| crystal | space group | theory | mean atomic volume [Å^3/atom] |
|---|---|---|---|
| AgMnBr3 | C2/m | DFT (PBEsol) | 25.9 |
| Hf₄NbMoC₆ | Amm2 | hybrid DFT (HSE06) | 11.7 |
| Ca₂MgCoRh | C2/c | MACE-MPA-0 (machine-learned potential) | 21.9 |
| MgHfZrAg | P4mm | DFT (r2SCAN) | 21.0 |
| LaIrGe₂Si | I4mm | SevenNet-0 (machine-learned potential) | 19.7 |
| Ru₂SbAsS₂ | P2₁ | PET-OMAD-S (machine-learned potential) | 17.1 |
| SrNa₂S₂ | P3̄m1 | DFT (r2SCAN) | 24.6 |
| Ru₅Co₄Ni | P4/m | MACE-MPA-0 (machine-learned potential) | 12.4 |